Computed values

Q: What does rev-vdW-DF2 give for the band of the antisymmetric N-C stretch of CH2 bonded to C and N (mixed with the skeletal bend at CH2 bonded to two C; one mode per cell) at the reacting site after the step O-H* + SiMe3(NC4H8) → O-SiMe2(NC4H8)* + CH4 on α-cristobalite SiO2(101) surface with 4.9 single silanol groups per nm² (A_cell = 1.6 nm²) (remark: such values missed their lab check in r2SCAN+rVV10; the product may have lower forms)?
A: The band position (harmonic approximation) is 1055 cm-1.